Within r2SCAN, harmonic, lead diselenide (PbSe₂) [Fd3̄m] is found to have a lowest zone-center optical phonon frequency from r2SCAN (imaginary modes shown as negative) of 22 cm-1, a highest Γ-point phonon frequency without LO-TO splitting (r2SCAN) of 171 cm-1, a softest cell-doubling zone-boundary phonon in r2SCAN (imaginary frequencies given as negative) of 16 cm-1, a r2SCAN imaginary soft-mode frequency (most negative value, 0 if none) of 0 cm-1, a maximum phonon energy ħω_max (r²SCAN) of 177 cm-1 and a r²SCAN mean phonon frequency of 103 cm-1.

SnVO4 [I41md] was studied in r2SCAN+U (remark: without LO-TO splitting), where its top zone-centre optical mode equals 796 cm-1.

Within r2SCAN with independent particles and HSE06's gap, AgPS [Pnma] is found to have a polarization anisotropy of the absorption onset of 0.76 eV, an ion-clamped dielectric constant within the independent-particle approximation (IPA) of 8.56, a photovoltaic efficiency limit for an absorber thickness of 500 nm of 21.3 % and an α at λ = 589 nm of 3.18 per μm.

Within Boltzmann equation in r2SCAN, GaAlN₂ [Pna2₁] (temperature: 300) is found to have a κl,avg (300 K, phonon BTE, r2SCAN) of 110.50 W/(m·K), a lowest principal lattice thermal conductivity at 300 K from the phonon Boltzmann equation with r2SCAN force constants of 107.70 W/(m·K), an anisotropy factor κ_lat(max)/κ_lat(min) at T = 300 K from the BTE with the r2SCAN meta-GGA of 1.04, an average frequency-normalised phonon broadening at 300 K at the r2SCAN level of 0.3 % and a ratio of coherence conductivity κc to total lattice thermal conductivity κL at 300 K (BTE with the r2SCAN functional) of 0.13 %.